Calculated properties

[LC-ωPBE-D3(BJ)/SMD//B3LYP-D4] OH⁻-driven cleavage of the Ge-O linkage of Ge(OH)3-OH in water, 3 further explicit waters, etchant at 1 mol/L, associative path (remark: this method missed its lab check; the change with temperature is unreliable): base-10 logarithm of the per-bond Eyring rate in s⁻¹ at 80 °C and an etchant concentration of 1 mol L⁻¹ = 5.9
[HSE06 on r²SCAN geometries] amorphous oxide of In and Zn in the atomic ratio 1:3, O atom (bonded to 4 Zn; 2.81 Å from the defect) at an O vacancy holding two H (charge +2; as one H on metal and a hydroxyl; the missing O was bonded to 4 Zn; nearest metals Zn at 1.9 Å, Zn at 1.9 Å, Zn at 2.1 Å, Zn at 3.2 Å and Zn at 3.4 Å) (remark: such values missed their lab check; a learned potential made the glass): oxygen-17 quadrupolar coupling C_Q = -2.80 MHz
[r2SCAN] sapphire (Al2O3), nearest-neighbor Ga_Al–Si_Al pair, charge +1 (remark: such values missed their lab check, which had only other elements): initial-state Al 2p core-level binding energy shift relative to the pristine crystal for an atom 2.1 Å from the defect center = 0.41 eV, aluminum 2p initial-state core-level shift (CLS) in binding energy with respect to the pristine crystal, for the one atom with the lower value among 2 inequivalent types 4.0 Å from the center of the defect = 0.41 eV, initial-state Al 2p core-level shift (CLS, binding-energy scale) from pristine bulk for one atom in the shell 4.0 Å from the defect center, higher in value of the shell's 2 site classes = 0.47 eV
[r²SCAN on r²SCAN+rVV10 geometries] GaAs(110) with one OH on each surface Ga atom and one H on each surface As atom, Cl atom (in Cl5Si2; bonded to Si; one of 5 alike) of the adsorbed product of the step O-H* + Si2Cl6 → O-Si(SiCl3)Cl2* + HCl (SiCl3 = trichlorosilyl), coverage 0.74 per nm² (remark: the surface is metastable, as it has a lower form; the product may have lower forms): initial-state Bader charge of Cl (no core hole) = -0.73 e, Q_Bader of Cl (final state, incl. core-hole charge) = 0.03 e, number of electrons gained by the adsorbate on core-hole formation from Bader analysis, which overestimates the charge transfer = 0.11, initial-state Cl 2p3/2 CLS range over like atoms (max − min) = 0.30 eV
[r2SCAN] YAl3N4 in No. 8, Cd_Y center, an ordered alloy (remark: the spin is unsure): number of unpaired spins in charge state +2 = 1, number of unpaired spins in charge state +1 = 0.0, number of unpaired spins in charge state 0 = 1, number of unpaired spins in charge state -1 = 0.0
[r2SCAN] ZnSe in No. 216, in tension along [110], other stresses relaxed: volume change at 1% tensile strain = 0.4 %, volume change at 2.5% tensile strain = 1.0 %, volume change at 5% tensile strain = 1.9 %, volume change at 7.5% tensile strain = 2.7 %, volume change at 10% tensile strain = 3.3 %, volume change at 12.5% tensile strain = 3.9 %
[LAK on r²SCAN geometries] In-Ga-Zn oxide (amorphous, 4:1:1 metal atomic ratio), O atom (bonded to 3 In and 1 Ga at 1.87 to 2.45 Å), defect-free, quenched sample 7 (remark: such values missed their lab check; a learned potential made the glass): oxygen-17 quadrupolar coupling C_Q = 3.02 MHz
[PBEsol] monolayer SnGeSe2 in the SnS structure, Ge and Se on top, Sn and Se at the bottom, in a form with the polar displacement along the diagonal, on its own relaxed lattice (remark: not checked against measurements): E − E_polar = 8.81 meV per 4-atom cell
[a mean-field microkinetic model on rev-vdW-DF2 (worse than guessing on published processes)] thermal-mode ALD Ni on Ni(111) (precursor: NiCl2, co-reactant: HCHO), doses: 10 Pa for 2 s then 100 Pa for 10 s, with 5 s purges (remark: this model missed its lab check; growth may be false or begin too cold, as the functionals may put it too far downhill; may miss an oxide, with no Hubbard U; saturation is unsure, as dense layers rebuild the surface; self-limited growth): net Ni gain per ALD cycle at a substrate temperature of 300 °C = 3.7 atoms/nm²
[TASK on r²SCAN geometries] c-SrTiO3:Ta (Pm-3m) with Ta_Ti on 12.5% of Ti sites, 2.1×10²¹ cm⁻³, periodic array of neutral dopants, at the undoped r2SCAN lattice, no spin-orbit coupling (remark: the same calculation in HSE06 missed its lab check; forms that distort the whole host were lower): Fermi energy measured from the top of the valence band = 3.222 eV, electron conductivity effective mass = 0.775 m0, unscreened plasma frequency = 1.93 eV
[r²SCAN on r²SCAN+rVV10 geometries] uncovered (110) face of molybdenum, W atom (bonded to O and 4 Cl, and to 4 Mo of the surface) of intact adsorbed WOCl4, coverage 0.89 per nm² (remark: partly dissociated, with a bond stretched by over 18%; at best metastable, as a reacted form is lower): initial-state Bader charge of W (no core hole) = 1.23 e, Q_Bader of W (final state, incl. core-hole charge) = 0.82 e, number of electrons gained by the adsorbate on core-hole formation from Bader analysis, which overestimates the charge transfer = 1.23
[PBEsol] chromium at the Σ5 (310)[001] symmetric tilt grain boundary in fcc rhodium, one solute atom per 0.91 nm² (remark: only its sign in r2SCAN was checked against measurements): Rice-Wang change in work of separation per solute atom, solute at its most stable site on either fracture surface (negative if embrittling) = -0.13 eV
[HSE06] MgO in No. 225, Mn_Mg center, charge +1, spin 2, about D4h symmetry, nucleus: O with 5 Mg at 2.08 to 2.10 Å and 1 Mn at 2.16 Å, 2.16 Å from the atom with the most spin, mean of 2 alike: ¹⁷O Fermi contact term = -13.4 MHz, uniaxial hyperfine constant b of the oxygen-17 nucleus (A∥ = a + 2b) = -2.55 MHz, C_Q(¹⁷O) = -0.58 MHz, EFG asymmetry parameter η = 0.00, site spin magnetisation (Voronoi-cell integration) = 0.081 electrons, s-orbital spin population in the atom's PAW sphere = 0.006 electrons
[r²SCAN+rVV10//rev-vdW-DF2] adsorbed Al(CH3)Cl2 on the Al/Cu-terminated (001) facet of the η2 phase of CuAl (lattice parameters a > c > b) (remark: the same calculation in rev-vdW-DF2 missed its lab check): adsorbate binding energy (negative = attractive) = -2.23 eV, ΔE_form (ref. Al(s), CH4(g), HCl(g), H2(g)) = -3.78 eV
[r²SCAN+rVV10//rev-vdW-DF2] the reaction HI* → H* + I* on Ru(0001) precovered with 11.8 F per nm², 1.02 nm² cell (remark: not checked against measurements): reaction energy with each species adsorbed separately = -0.66 eV
[HSE06] HfSiO4 in No. 141, nearest-neighbor Al_Si–Ti_Hf pair, charge 0, spin 1/2, about Cs symmetry, nucleus: Al with 4 O at 1.70 to 1.83 Å, part of the defect, 1.83 Å from the atom with the most spin (remark: the isotropic part lacks core polarization): ²⁷Al Fermi contact coupling A_iso = -21.1 MHz, axial part b of the aluminum-27 hyperfine interaction (A∥ = A_iso + 2b) = 1.46 MHz
[rev-vdW-DF2] CCHCHCHO* → CCHCHCO* + H* on Pt(111) (remark: this method missed its lab check): activation energy from the adsorbed reactant = 0.45 eV
[PBEsol ΔSCF on r²SCAN+rVV10 geometries] bare Ge(100), with buckled dimers (p(2×2)), surface Ge atom (bonded to 3 Ge, and to N of the adsorbate; 0.5 Å below the adsorbate-free surface's top heavy atom; one of 2 alike) beside the adsorbed product of the step Zr(NMe2)4 → Zr(NMe2)3* + NMe2*, coverage 0.78 per nm² (remark: its lab check passed, but had no case like this; a 3p hole stands in for the 3d one; the product may have lower forms): Ge 3d5/2 core ionization energy (relative to the vacuum level of the surface with no adsorbate, calibrated using one experimental peak) = 33.92 eV, Ge 3d5/2 core-level shift with respect to the substrate line = 0.10 eV
[PBE0-D3(BJ)//ωB97X-D3(BJ)] gas-phase ion-pair formation e⁻ + Mg(NHMe)(NEtMe) → Mg(NHMe)⁻ + NEtMe⁺ (rearranged) + e⁻ (remark: not checked against measurements): reaction threshold energy from thermochemistry at 0 K = 6.98 eV
[r²SCAN+rVV10//rev-vdW-DF2] atomic Cl adsorbed on Co/Si-terminated CoSi(100) precovered with 4.3 PF3 per nm², 1.17 nm² cell (remark: the same calculation in rev-vdW-DF2 missed its lab check on clean surfaces; the slab's lower magnetic state isn't used): adsorbate binding energy (negative = attractive) = -3.56 eV, adsorption energy penalty vs. the clean surface (positive = weaker binding) = -0.01 eV
[r²SCAN with semicore states] amorphous In-Ga oxide (In:Ga = 1:2), Ga atom (bonded to 5 O at 1.82 to 2.25 Å), defect-free, quenched sample 8 (remark: such values missed their lab check; a learned potential made the glass): C_Q(⁷¹Ga) = 23.9 MHz
[RPBE ΔSCF on r²SCAN+rVV10 geometries] uncovered (111) face of palladium, Mo atom (in C5MoO5; bonded to 4 C and O, and to 2 Pd of the surface) of reacted Mo(CO)6 (split into C5MoO5 (on Pd) and CO (on Pd)), coverage 0.95 per nm² (remark: its lab check passed, but had no case like this; its calibration, in a metal, may not carry over; other products may be lower; less sure for a transition metal in a compound): binding energy of the Mo 3d5/2 photoemission line (zero at the Fermi level, calibrated using one measured line) = 227.65 eV
[PBEsol on rescaled r²SCAN geometries] Al3Ti in No. 139, freestanding [110]-oriented nanowire, 0.47 nm in diameter,, D022 structure, 6 atoms per repeat, as Al4Ti2 (remark: partly reconstructed from the ideal cut; another spin state competes): electronic DOS per atom at the Fermi energy (smearing applied, Fermi energy in the bandgap) = 0.393 states/(eV atom)
[r2SCAN] amorphous oxide of Ga and Zn in the atomic ratio 2:1, 13 non-hydroxyl O atoms (those within 4 Å of the defect) at interstitial H (charge -1; as a hydroxyl; nearest metals Ga at 2.4 Å, Ga at 2.6 Å, Ga at 2.9 Å, Zn at 3.0 Å and Ga at 3.1 Å) (remark: not checked against measurements; a learned potential made the glass; metals trap two of the electrons; without the cell's charged background, about 0.2 eV higher per unit of positive charge): mean O 1s binding energy shift in the initial-state approximation, relative to the same atoms without the defect = -0.09 eV